Simulation summary

Crystal & Symmetry & Functional & Result \\
\hline
Li2Ni5O10 & C2/m & r²SCAN+U shifted to the HSE06 gap & index of refraction at 589 nm almost perpendicular to the ab-plane 2.36; refractive index at 589 nm for light polarized at 7° to a 3.00; refractive index at 589 nm for light polarized along b 3.04 \\
strontium calcium silicide (SrCaSi) & Pnma & r²SCAN shifted to the HSE06 gap & n_a(589 nm) 4.68; refractive index at 589 nm for light polarized along b 3.80; n_c(589 nm) 4.41 \\